Simulation summary

## FePtNi6 in Fm-3m, +1% biaxial strain in the (111) plane
GGA-PBE results
magnetic moment: 0.9 Bohr magnetons per atom

## HfTiN2 in P-6m2
GGA-PBE results
remark: doubtful: it includes the strain energy of another functional's geometry
ΔHf: -1.8 eV/atom